Within r2SCAN, a neutral vacancy on the Si sublattice (next to 2 Mo, 5 Si and 3 W) in W2MoSi6 in C2/m, No. 12 (27-atom cell, μi = μi(pure element)) is found to have a defect formation enthalpy ΔHf of 2.86 eV. the CaPd2Ge2(100) surface in I4/mmm, No. 139 (film thickness 6.4 Å) was studied in PBEsol, where its specific surface energy equals 1.14 J m⁻². Within HSE06@PBE, the ZnSe(110) surface (film thickness 12.0 Å) is found to have a calculated electronic band gap of 2.74 eV. Measurements on bulk ZnSe (cubic, F-43m) find a band gap of 2.6 eV. Within MS2, the wurtzite SiGe(11-20) surface (9.9 Å slab, dangling bonds saturated with H) is found to have a conduction band minimum below the vacuum level of 3.14 eV. NiPdSi2 in Pmn2_1, No. 31 was studied in PBEsol, where its lowest zone-center optical phonon frequency (negative if imaginary) equals 110.5 cm^-1. the B2 FeCo(110) surface in Pm-3m, No. 221 (film thickness 7.9 Å) was studied in PBEsol, where its WF equals 4.98 eV. A neutral vacancy on the S sublattice in PbSnSSe in Pmm2, No. 25 (32-atom cell, μi = μi(pure element)) was studied in PBE, where its defect formation enthalpy ΔHf equals 1.75 eV. Ga at the Zn position in KZnBi in P4/nmm, No. 129 (12.5% Ga substitution) was studied in r2SCAN, where its calculated energy separation between the highest filled and lowest empty states equals 0.000 eV. Li2MnN2 in P-3m1, No. 164 was studied in r2SCAN, where its cell parameter a equals 3.000 Å and its unit cell dimension c equals 5.303 Å. the Al2Ti(111) surface in Fm-3m, No. 225 (film thickness 10.7 Å) was studied in PBE (remark: doubtful: the cells may differ in a second way, such as a distortion that only some of them made, so their differences needn't come from the stated change), where its WF equals 3.35 eV. Within PBE, the Hf2Au(110) surface in I4/mmm, No. 139 (film thickness 9.1 Å) is found to have a calculated electronic band gap of 0.00 eV. Within PBEsol, vanadium at the Mo position in TiMoAl6 in C2/m, No. 12 (1 out of 6) is found to have a mean density of states in a window of roughly ±0.4 eV centred on EF of 0.309 states/eV per atom. A neutral vacancy on the O sublattice (next to 2 Ir and 1 Ru) in WRuIr2O8 in Cmmm, No. 65 (24-atom cell, μi = μi(pure element)) was studied in PBE, where its defect formation enthalpy ΔHf equals 3.43 eV. Within HSE06, the GaAlNP(11-20) surface in P3m1, No. 156 (film thickness 3.5 Å) is found to have a calculated direct band gap of 3.543 eV. The (0001) surface of alpha-quartz SiO2 in P3121 (10.9 Å film) was studied in AM05, where its conduction band minimum below the vacuum level equals 4.68 eV. In experiments on SiO2 (phase not stated), the electron affinity is 0.9 eV. A neutral Al vacancy in B2 CoAl in Pm-3m (32-atom cell) was studied in PBE, where its mean outward relaxation of the nearest neighbours around the defect equals -0.008 Å and its largest atomic shift in the host crystal equals 0.039 Å. Within LAK, a neutral Se vacancy (site 4 of 7) in SnGe7SSe7 in Pm (32-atom cell, from the pure elements) (remark: doubtful: it includes the strain energy of another functional's geometry) is found to have a defect formation enthalpy ΔHf of 1.14 eV. Within r2SCAN, neutral Al on the In site in Sc2In2AlN5 in C2/m, No. 12 (simulation box of 30 atoms) is found to have a mean outward relaxation of the nearest neighbours around the defect of -0.084 Å and a largest atomic shift in the host crystal of 0.244 Å. Within PBE, Co2Ag in P-3m1, No. 164 is found to have a cell parameter a of 2.661 Å and a unit cell dimension c of 6.528 Å. Within SCAN, a neutral vacancy on the O sublattice (next to 1 Al and 2 Sc) in ScAl3O6 in Cm, No. 8 (30-atom cell, μi = μi(pure element)) (remark: doubtful: it includes the strain energy of another functional's geometry) is found to have a defect formation enthalpy ΔHf of 6.99 eV. anti-CdI2-type Ti2O was studied in SevenNet-0 (machine-learned potential), where its ΔHf equals -1.85 eV/atom. Within PBE, the GdRuPdSi2(100) surface in I-4m2, No. 119 (film thickness 4.1 Å) is found to have a specific surface energy of 1.69 J m⁻². the InLiO(110) surface in P4/mmm, No. 123 (film thickness 10.7 Å) was studied in PBEsol, where its mean density of states in a window of roughly ±0.2 eV centred on EF equals 0.177 states/eV per atom. Within PBE, GaAl5As3P3 in Pmm2 is found to have a calculated electronic band gap of 1.26 eV. MgCdZn2O4 in Amm2, No. 38 was studied in LDA, where its conduction-band effective mass equals 0.18 m₀. Within revTPSS, a substitutional Sn impurity in face-centered cubic Mg (1 out of 27) (remark: doubtful: the k-mesh, or the interpolation on it, may be too coarse) is found to have a mean density of states in a window of roughly ±0.4 eV centred on EF of 0.409 states/eV per atom. Within r2SCAN, the KInS2(11-20) surface in R-3m, No. 166 (film thickness 5.8 Å) is found to have a mean nearest-neighbor separation of 2.663 Å, a slab thickness between the outermost nuclei of 4.715 Å and a closest atom–atom distance of 2.407 Å. Within LDA, TiNi2Al3 in P-3m1, No. 164 is found to have a mean density of states in a window of roughly ±0.2 eV centred on EF of 0.826 states/eV per atom. A sheet of ZrAsBr in P3m1 (2 layers) was studied in PBEsol (remark: doubtful), where its ionization energy equals 6.05 eV. Within BLYP, the (100) surface of AlPb in C2/m (10.6 Å film) (remark: doubtful: it includes the strain energy of another functional's geometry) is found to have a specific surface energy of 0.10 J m⁻². A (100)-oriented film of AlCu (about 11 Å thick, with titanium in place of the outermost aluminum) was studied in PBEsol, where its mean nearest-neighbor separation equals 2.546 Å, its thickness between the outermost atoms equals 9.758 Å and its nearest-neighbor distance between a substituted site and the rest of the film equals 2.679 Å. Within PBE, a neutral vacancy on the P sublattice (site 1 of 4) in TaNb6P7 in P-6m2, No. 187 (simulation box of 42 atoms) is found to have a mean outward relaxation of the nearest neighbours around the defect of -0.009 Å and a largest atomic shift in the host crystal of 0.047 Å.